crystal & symmetry & system & theory & result \\
\hline
Ga2Al2N3Sb & Cm & - & LDA & enthalpy of formation -0.53 eV/atom \\
CuAu-ordered GaAlN2 & P-4m2 & shear strain of +1.12% between the [100] and [001] directions & AM05 & calculated energy band gap 2.83 eV \\
NbGa & Cmcm & - & PBEsol+DMFT & calculated energy band gap 0.00 eV \\
Bi2S2Se & R-3m & -0.8% uniaxial strain along [1-100] & HSE06+D3(BJ) & average volume per atom 25.6 Å3/atom \\